First-principles data

Calculations on a Ga-site vacancy close to the interface of Si₃N₄ on the polar Al₀.₂₅Ga₀.₇₅N faces (3.2 Å from interface 1 toward the Al₀.₂₅Ga₀.₇₅N bulk, metal-polar (0001) Al₀.₂₅Ga₀.₇₅N/Si₃N₄ boundary, bonds to 4 N) with TASK (remark: one site in one model; one charge is only metastable; the defect moves or rebonds away from this site; the same calculation in HSE06 missed its lab check) yield a (+4/+3) charge transition level above the VBM of Al₀.₂₅Ga₀.₇₅N of -0.23 eV.